DFT results

tetragonal Mo$_8$Al$_3$B (P422, #89) by HSE06 → DOS within ~0.4 eV of E$_F$ 0.491 states/eV per atom, G$_H$ 115.4 GPa, Hill-averaged Young's modulus 296.4 GPa, second-order elastic constant C$_{11}$ 349.7 GPa, second-order elastic constant C$_{12}$ 181.7 GPa, second-order elastic constant C$_{13}$ 158.0 GPa
Hf3S2Se3Te (P3m1), -0.8% biaxial strain in the (0001) plane by r²SCAN+D3(BJ) → lowest zone-centre optic mode frequency (negative when imaginary) 17.48 cm-1